First-principles data

Crystal, Symmetry, System, Method, Remark, Result
pyrite-type SnO2, Pa-3, "Si substituting for O, 1 in 16", DFT-r2SCAN, -, substitution energy 6.10 eV
Mg6AuGa, "I4/mmm, No. 139", "(100) surface plane, film thickness 12.3 Å", DFT-PBEsol, -, density of states within about 0.2 eV of the Fermi level 0.376 states/eV per atom
Mg2SeI2, "R-3m, No. 166", -, MACE-MPA-0+D3(BJ) (machine-learned potential), -, elastic constant C44 10.06 GPa; Poisson's ratio (Hill average) 0.251
Hf3Rh2NiGa3, P-62m, -, r2SCAN+rVV10, -, formation energy -0.82 eV/atom
TaNi5, "F-43m, No. 216", "neutral Ni-on-Ta antisite defect (Ni_Ta), Ni-rich limit, 24-atom supercell", DFT-PBEsol, -, formation energy 1.84 eV
BaNi3, "P63/mmc, No. 194", -, DFT-HSE06, doubtful: it includes the strain energy of another functional's geometry, formation energy 0.10 eV/atom
Cu2ZnGeTe4, "I-4, No. 82", "substitutional Al on the Ge site (Al_Ge), 1 of 5 replaced", DFT-PBEsol, doubtful, substitution energy -0.94 eV
AgCu4, "P4/nmm, No. 129", "(100) surface plane, film thickness 10.8 Å", HSE12s, doubtful: it includes the strain energy of another functional's geometry, surface energy 1.16 J/m2